Calculated properties

## LiFeC₂O₆ in R3̄
HSE06 results
remark: not the ground state; doubtful: it includes the strain energy of another functional's geometry
energy of formation: -1.7 eV per atom